DFT results

intermetallic NbW₃Mo₈ [Cmmm, no. 65] was studied in HSE06 (remark: doubtful: it includes the strain energy of another functional's geometry), where its formation enthalpy equals -0.03 eV atom⁻¹. Within PBEsol, intermetallic Ti₄Au₄AlIn₃ [Imm2, no. 44] is found to have a formation enthalpy of -0.36 eV atom⁻¹. A 2D sheet of CaPb₂Br₆ (calcium lead bromide) [C2/m, no. 12] (1-layer) was studied in r2SCAN+rVV10, where its formation enthalpy equals -1.60 eV atom⁻¹. Within r2SCAN, Mg3SnSTe2Se [Cm] is found to have a formation enthalpy of -0.95 eV atom⁻¹.